Simulation summary

r²SCAN on HSE06 geometries predicts that the Al-Ca pair (Al_Ga–Ca_Ga) in gallium(III) nitride (GaN) (charge 0, spin 1/2, about C1 symmetry, nucleus: Ga with 4 N at 1.93 to 1.95 Å, 3.38 Å from the atom with the most spin) has a ⁶⁹Ga nuclear quadrupole coupling eQV_zz/h of -3.36 MHz and a Voronoi spin population of the atom of -0.002 electrons.

r²SCAN on HSE06 geometries gives the Ca-vacancy pair (Ca_Ga–V_Ga) in β-gallia (space group C2/m) (charge -1, spin 1/2, on the Ga site with 4 O at a mean 1.84 Å and the Ga site with 6 O at a mean 2.00 Å, about C1 symmetry, nucleus: Ga with 4 O at 1.80 to 1.97 Å, 2.71 Å from the atom with the most spin) a ⁶⁹Ga nuclear quadrupole coupling eQV_zz/h of 45.1 MHz and a Voronoi spin population of the atom of -0.004 electrons.